First-principles data

DD-PBE0 on HSE06 geometries gives a Nb substitutional on Sn adjacent to a Zn substitutional on Sn in tetragonal rutile stannic oxide (charge 0, spin 1/2, about Cs symmetry, nucleus: Sn with 6 O at 2.05 to 2.07 Å, 4.8 Å from the atom with the most spin, mean of 2 alike) (remark: the isotropic part lacks core polarization) an isotropic ¹¹⁹Sn hyperfine coupling constant A_iso of 12.2 MHz and a ¹¹⁹Sn dipolar hyperfine coupling T (A∥ = a_iso + 2T) of -0.82 MHz.